DFT results

crystal  symmetry  system  functional  remark  heat of formation [eV per atom]  observed
intermetallic Mg2Bi  P6/mmm  -  PBE  -  0.04  -
lead tin carbide (PbSnC2)  P-4m2  -  LDA  -  1.20  -
F10NiO2Sn3  C2/m  -  PBE+U  -  -2.52  -
YSi  Pm-3m  -  PBE  -  -0.42  YSi (Cmcm): formation enthalpy -135 kJ/mol, or -0.698 eV/atom (298 K)
GeHf5N8  I-4  -  LDA  doubtful: it includes the strain energy of another functional's geometry  -1.47  -
magnesium manganese oxide (MgMnO2)  P3m1  -  PBE  not the ground state  -1.97  -
vanadium tantalum selenide (VTaSe4)  P-6m2  FM spin arrangement  vdW-DF-cx  doubtful: it includes the strain energy of another functional's geometry  -0.79  -
YNbO4  P21/c  -  PBE  doubtful: it includes the strain energy of another functional's geometry  -3.06  -